hydroxylated monoclinic HfO2(-111), with 2.3 terminal OH and 2.3 bridging OH per nm², band of the C-C stretch of CH3 bonded to C (mixed with the rock of CH3 bonded to C; the higher in wavenumber of 2 such; one mode per cell) at the reacting site after the step O-H* + Ru(EtCp)(dmpd) → O-Ru(EtCp)* + Hdmpd (dmpd = 2,4-dimethylpentadienyl), 1.3 nm² cell
functional: r²SCAN+rVV10
remark: the product may have lower forms
mean length of the bonds involved in the stretch: 1.522 Å
Cartesian spring constant between the bonded atoms along the internuclear axis: 18.7 eV/Å²
contrib. of named motion to band: 33 %

α-quartz silica (P3221), Ga_Si–P_Si center, charge +1, spin 1/2, about C1 symmetry, nucleus: Si with 4 O at 1.60 to 1.64 Å, 3.87 Å from the atom with the most spin
functional: PBEsol on HSE06 geometries
remark: HSE06, which gave the structure, may spread the hole too far
N↑ − N↓ in the atom's Voronoi cell: -0.001 electrons

sliding vdW heterobilayer (top layer MgCl2, bottom layer SnS2, 0° twist, initial stacking AbC AbC, final stacking AbC BcA), stacking notation starts at the bottom, capitals mark anions, common in-plane lattice imposed on the layers
functional: rev-vdW-DF2
remark: not checked against measurements; this method probably binds layers somewhat too strongly
interlayer binding energy in AbC AbC stacking: 13.54 meV/Å²
sliding barrier out of AbC AbC stacking: 12.00 meV per unit cell
sliding barrier per area out of AbC AbC stacking: 1.034 meV/Å²
sliding barrier starting from the AbC BcA stacking configuration: 10.26 meV per unit cell

interstitial H near the interface of HfSiO4 on Si(001), 0.2 Å into the amorphous HfSiO4 from interface 1, the upper (001) face of Si against HfSiO4, bonded to 1 Si at charge +1, bonded to 1 Si at charge -1
functional: HSE06
remark: one site in one model; shallow levels aren't counted
thermodynamically stable charge state across the entire band gap of Si: 1 e

ordered Ga0.125Al0.875N (Cm), Pt_Ga, ordered phase of the alloy
functional: r²SCAN with HSE06 band edges
lowest stable charge state: -3 e

gallium nitride, Cd_Ga–Ge_Ga center, charge +1, spin 1/2, about C1 symmetry, nucleus: Cd with 4 N at 2.13 to 2.27 Å, part of the defect, 2.27 Å from the atom with the most spin
functional: HSE06
remark: the isotropic part lacks core polarization
smallest-magnitude principal value of the ¹¹¹Cd hyperfine tensor: 352 MHz
principal component of the ¹¹¹Cd A tensor intermediate in absolute value: 492 MHz
largest-magnitude principal value of the ¹¹¹Cd hyperfine tensor: 502 MHz

titanium dioxide (P42/mnm), rutile-type, (001)[010] shear, all other stress components relaxed
functional: r²SCAN
volumetric strain at a shear strain of 1.4%: 0.0 %

ordered Hf0.5Zr0.5O2 (Cmmm), Ba_Hf
functional: DD-RSH-CAM
remark: this charge state isn't settled
Ba–O nearest-neighbour bond length for charge -2: 2.40 Å
Ba displacement from the ideal lattice site, charge state -2: 0.31 Å

β-Si3N4(0001) slab terminated by 6.0 NH2 and 6.0 NH per square nanometer of surface, C atom (in a molecule with no bond to the surface; bonded to N and 3 C; one of 2 alike) of intact adsorbed W(NtBu)2(NMe2)2, 0.67 nm⁻² coverage
functional: r²SCAN on r²SCAN+rVV10 geometries
Q_Bader of C (ground state): 0.47 e
Q_Bader of C (final state, incl. core-hole charge): -0.65 e
gain in QTAIM electron population of the adsorbate due to the core hole (exaggerates the charge transfer): 0.05

otherwise H-passivated Si(110) surface, reaction Si2H6(g) → SiH3* + SiH3* (dissociative adsorption) at two top atoms that face each other across a trough (bare Si and bare Si), surface cell area 1.25 nm²
functional: r²SCAN+rVV10
remark: not checked against measurements
reactant adsorption energy (negative if bound): -0.27 eV
ΔE_rxn from the separated reactants to the product: -2.38 eV

Ta2AlC (P63/mmc), Sb on Al's site
functional: r²SCAN
remark: not checked against measurements
dissolution energy of Sb with elemental bulk Sb and Al as reference states: 1.10 eV

surface reaction RhO(CH2CHCH2)_ads → Rh(CH2CHCH2)_ads + O_ads on single-crystal Rh(100)
functional: harmonic transition-state theory on rev-vdW-DF2
remark: this method missed its lab check on barriers
base-10 logarithm of the forward reaction rate constant in s⁻¹ at 200 °C: 11.0
base-10 logarithm of the forward reaction rate constant in s⁻¹ at 300 °C: 11.4
base-10 logarithm of the forward reaction rate constant in s⁻¹ at 400 °C: 11.7
log10 k_b (s⁻¹ per site, unit coverages) at 300 °C: 10.2

VSi2 (P6222), free-standing 1.9 nm thick (0001) film, 9 atomic layers
functional: r²SCAN
remark: this method missed its lab check on elements' work functions; magnetic here, unlike the bulk, perhaps spuriously
electron work function: 4.06 eV

amorphous In-Zn oxide (In:Zn = 5:1), In atom (bonded to 5 O; 2.86 Å from the defect) at an O vacancy holding two H (charge +2; as one H on metal and a hydroxyl; the missing O was bonded to 3 In; nearest metals In at 1.9 Å, In at 2.2 Å, In at 2.7 Å, In at 3.1 Å and In at 3.3 Å)
functional: LAK on r²SCAN geometries
remark: such values missed their lab check, which had only other elements; a learned potential made the glass
¹¹⁵In NMR quadrupolar coupling parameter C_Q: -108 MHz

perovskite SrZrO3 with 2 Na for Sr and 1 O vacancy in 8 formula units, lowest arrangement found, stress-free, space group Pm, pseudocubic axes a ≤ b ≤ c, single domain at 0 K and fixed strain
functional: PBEsol
remark: the same calculation in r2SCAN+rVV10 missed its lab check; the cell is polar, so this may be a frozen ferroelectric's response
avg. static dielectric constant κ: 35.2
zero-frequency relative permittivity along a: 35.3
static permittivity ε_b: 32.7
static permittivity ε_c: 37.7

clean (110) facet of GaSb, etch step *Ga + *SbH2 + HBr(g) → *Ga-Br + SbH3(g) (HBr turning SbH2 into SbH3; once the site has reacted with 2 HBr), 1.58 nm² supercell
functional: rev-vdW-DF2//r²SCAN+rVV10
remark: not checked against measurements; a better way to the gas may need less
E_des of the gaseous product: 0.63 eV

hydrolysis of SiH3–GeH3 (a cluster mimicking SiGe) at the Si–Ge bond promoted by NH3(aq), direct reaction in 1 M etchant without forming an adduct, 3 extra explicit solvent waters
functional: ωB97M-V/SMD//B3LYP-D4
remark: this method missed its lab check; ωB97M-V's barriers for Ge and SiGe are far above those from measured etch rates
Gibbs free energy barrier at 25 °C (largest rise from the reactants or any preceding minimum): 71.7 kJ mol⁻¹
log10 of the per-bond transition state theory rate in s⁻¹ at 25 °C in 1 M etchant: 0.2
per-bond log_10(k_TST/L mol⁻¹ s⁻¹) at 25 °C in the dilute limit: 0.2

N-doped amorphous Ga-Zn-O (one N_O, Ga:Zn = 1:2), average over 7 sites with 1 Ga and 3 Zn in the defect anion's first shell, ε_F at the CBM, chemical potentials ½E(N2) and ½E(O2)
functional: HSE06
remark: a learned potential made the glass; not checked against measurements, and a related check on crystals missed
defect formation energy, q = -1: 3.51 eV

Si-C bond rupture in the Si(OH)3-C6H5 model cluster by F⁻(aq), representing a pristine or plasma-processed low-k film, 3 additional explicit H₂O, etchant at 1 mol L⁻¹, associative reaction path
functional: r²SCAN-D4/SMD//B3LYP-D4
remark: this method missed its lab check
Gibbs free energy barrier at 25 °C (largest rise from the reactants or any preceding minimum): 119.9 kJ mol⁻¹
log10 of the per-bond transition state theory rate in s⁻¹ at 25 °C in 1 M etchant: -8.2

bare (110) face of InP, reaction NH3(g) → NH2* + H* (dissociative adsorption; NH2 goes to the In atom and H to the P atom) at two bonded surface atoms (bare In and bare P), 1.47 nm² surface cell
functional: transition-state theory on RPBE//r²SCAN+rVV10
remark: r2SCAN+rVV10 missed its lab check on barriers
log10 reaction rate (s⁻¹ per free site, from the gas, 1 Torr, 400 °C): -6.7
log10 reaction rate (s⁻¹ per free site, from the gas, 1 Torr, 550 °C): -5.0
log10 reaction rate (s⁻¹ per free site, from the gas, 1 Torr, 700 °C): -3.8
log10 of the first-order rate constant in s⁻¹ for barrier crossing from the adsorbed state at 400 °C: -1.2
log10 of the first-order rate constant in s⁻¹ for barrier crossing from the adsorbed state at 550 °C: 1.3
log10 of the first-order rate constant in s⁻¹ for barrier crossing from the adsorbed state at 700 °C: 3.0

amorphous In-Ga oxide (In:Ga = 2:1), Ga atom (neighbours O at 1.85, 1.87, 2.03 and 2.08 Å; H at 1.80 Å; nearest metal In at 3.20 Å; 1.8 Å from the defect) at an O vacancy holding one H (charge -1; as H on metal; the missing O was bonded to 2 In and 1 Ga; nearest metals Ga at 1.9 Å, In at 2.2 Å, In at 2.3 Å, In at 3.0 Å and In at 3.6 Å)
functional: HSE06 ΔSCF on r²SCAN geometries
remark: not checked against measurements; a learned potential made the glass; it may ionize in a larger cell; metals trap two of the electrons, and in HSE06 such forms are almost never as stable as charge +1; includes a lasting rearrangement of the glass; without the cell's charged background, about 0.2 eV higher per unit of positive charge
Ga 2p chemical shift in binding energy, referenced to the average of all Ga sites in the defect-free film: 0.51 eV

OH-terminated amorphous InGaZnO4 (6.9 OH nm⁻²), band of the bend of OH bonded to Ga and Hf (the lower in wavenumber of 2 such; one mode per cell) at the reacting site after the step O-H* + HfCl4 → O-HfCl3* + HCl, 1.2 nm² supercell
functional: r²SCAN+rVV10
remark: such values missed their lab check in r2SCAN+rVV10; one small patch, and a learned potential made the glass; the product may have lower forms
harmonic wavenumber: 555 1/cm
harmonic frequency with H replaced by D: 407 1/cm

osmium (P63/mmc), under [2-1-10] uniaxial tensile stress
functional: PBEsol
remark: not checked against measurements
engineering strain at the peak of the tensile stress–strain curve: 12.5 %

missing oxygen atom near the interface of o-Hf0.5Zr0.5O2(100) on a-Al2O3, interface 1, depth 0.7 Å into a-Al2O3, CN(Al) = 2, CN(Hf) = 1
functional: r²SCAN
remark: one site in one model; shallow levels aren't counted; a lower structure may be missing
lowest-formation-energy charge state at the VBM of orthorhombic Hf0.5Zr0.5O2: 2 e
most stable charge state for E_F at the conduction band minimum of orthorhombic Hf0.5Zr0.5O2: 0.00 e

cubic boron arsenide (F-43m), Bi_B, energetically preferred configuration in each charge state
functional: r²SCAN
remark: not checked against measurements
isotropic elastic dipole in charge state +1 with the Fermi level at the VBM (positive for lattice expansion): 26.0 eV

pristine Al(111), C atom (bonded to 2 F, and to 2 Al of the surface) of intact adsorbed CF2, 0.91 nm⁻² coverage
functional: r²SCAN+rVV10
remark: at best metastable, as a reacted form is lower
shortest C–F bond length: 1.38 Å
d_max(C–F): 1.39 Å
length of the shortest bond from carbon to surface aluminum: 2.08 Å
maximum C–Al bond distance to the substrate: 2.10 Å
height relative to the topmost heavy atom of the surface before adsorption: 1.7 Å

the reaction Co(CH2CHCH2)(CO)3* → Co(CH2CHCH)(CO)3* + H* on Co(0001)
functional: rev-vdW-DF2
remark: this method missed its lab check; it probably has a faster way to split
E_TS − E(gas-phase reactant): -2.15 eV

reaction Si3H8* → SiH3SiH2SiH2* + H* on Si-terminated MnP-type RhSi(011) (axes b < a < c) precovered with 8.8 Cl per nm², 1.58 nm² surface supercell
functional: harmonic transition-state theory on RPBE//rev-vdW-DF2
remark: the barrier may be too low, as DFT didn't follow the whole path; the reactant is unbound in this method, so this means little
base-10 logarithm of the forward reaction rate constant in s⁻¹ at 200 °C: 12.7
base-10 logarithm of the forward reaction rate constant in s⁻¹ at 300 °C: 12.8
base-10 logarithm of the forward reaction rate constant in s⁻¹ at 400 °C: 12.8

the reaction Ta(CO)2* → Ta(CO)* + CO* on N-terminated ε-TaN(10-11)
functional: harmonic transition-state theory on r²SCAN+rVV10//rev-vdW-DF2
remark: the same calculation in rev-vdW-DF2 missed its lab check on barriers
base-10 logarithm of the forward reaction rate constant in s⁻¹ at 200 °C: 2.8
base-10 logarithm of the forward reaction rate constant in s⁻¹ at 300 °C: 4.7
base-10 logarithm of the forward reaction rate constant in s⁻¹ at 400 °C: 6.0

the aqueous cleavage of the Ge-O bond of Ge(OH)3-OH by F⁻, 3 further explicit waters, etchant at 1 mol/L, associative path
functional: DLPNO-CCSD(T)/CBS//B3LYP-D4 plus ωB97M-V/SMD solvation
remark: this method missed its lab check; the change with temperature is unreliable
log10 of the per-bond transition state theory rate in s⁻¹ at 80 °C in 1 M etchant: -0.4

second intermediate in the aqueous cleavage of the Si-O bond of SiF3-OSn(OH)3 (a cluster model of a silicate of Sn) by HF, 3 further explicit waters, etchant at 1 mol/L, associative path; at this point: adduct
functional: ωB97M-V/SMD//B3LYP-D4
WBI(Si–O_leaving): 0.61
intrinsic atomic orbital (IAO) charge on the Si center: 2.07 e
IAO charge on the leaving O: -0.84 e

dissociation of adsorbed IrCl(CO)3 into adsorbed IrCl(CO)2 and CO on the Al/Ir-terminated IrAl(110) surface bearing 3.9 C2H5 per nm², 1.02 nm² surface supercell
functional: optB88-vdW//rev-vdW-DF2
remark: the same calculation in rev-vdW-DF2 missed its lab check on clean surfaces' barriers
intrinsic activation energy of the surface step, from the adsorbed reactant: 0.32 eV
transition-state destabilization relative to the clean surface, both energies referenced to the gas (positive = less stable): 0.43 eV